Computed values

GGA-PBEsol gives Vac_Pd⁰ (12-fold site) in Pd₄Sn intermetallic (space group No. 43) (30-site supercell, μ_Pd at the Pd-rich limit) an E_form of 1.0 eV.
r²SCAN predicts that Ga_Si (site 2 of 2) in α-SrSiO₃ (sublattice concentration 1/6) has a net spin magnetisation per cell of 1 μB and a largest local spin magnetic moment μ_spin of 0.263 μB.
r²SCAN+rVV10 gives the palladium silicide PdSi (space group No. 129) a density of states N(E) averaged over approximately EF ± 0.4 eV of 0.244 states/eV per atom.
r²SCAN gives ordered In₀.₆Ga₀.₄As (space group No. 5) a length of lattice vector a of 13.21 Å, a lattice parameter b of 5.934 Å, a unit-cell edge length c of 9.349 Å, a mass density of 5.476 g/cm3, an average nearest-neighbour interatomic distance of 2.514 Å and a β angle of the conventional unit cell of 134.7 deg.